{"formula": "methylated amorphous SiO2 (a model of SiOCH), with 2.8 Si-CH3 and 1.4 OH per nm²", "case": "reaction O-H* + RuCp2 → O-Ru(C5H5)* + CpH (RuCp2 = bis(cyclopentadienyl)ruthenium) at a full inhibitor layer of acetic acid (bound by AcOH + OH* → C2H3O2* + H2O; 0.7 per nm²), 1.45 nm² cell", "xc": "ωB97M-V//r²SCAN+rVV10", "remark": "not checked against measurements; one patch of a glass that a learned potential made; the slab may have a lower form", "transition-state energy (relative to the separated reactants) [eV]": 2.26, "activation barrier (from the adsorbed state) [eV]": 2.89, "shift of the transition-state energy by the inhibitor (inhibited less uninhibited surface, each at its best site) [eV]": 0.61, "reaction energy (from the separated reactants to the adsorbed products) [eV]": 1.33, "reaction energy (from the separated reactants to the separated products) [eV]": 2.61}